We ran GGA-PBEsol on manganese on the molybdenum site in monoclinic Mo1 O4 Zn1 (P2/c, #13) (1 of 4 replaced) and found that its cell spin magnetic moment is 1 Bohr magnetons and its largest on-site spin moment is 0.852 Bohr magnetons.
We ran HSE06 on rhombohedral Ir1 Pt2 Sn4 (R3̄m, #166) and found that its density of electronic states g(E) within roughly 0.2 eV on either side of the Fermi level is 0.283 states/eV per atom.
When a (001) thin film of Ge1 Nb1 (approximately 10 Å thick, with Mn on the outermost Nb sites) is calculated with HSE06, the net magnetic moment μ is 0.47 μ_B/atom.
We ran B3PW91 on monoclinic Cr1 Mg3 N4 (C2/m, #12) and found that its computed bandgap energy is 2.63 eV.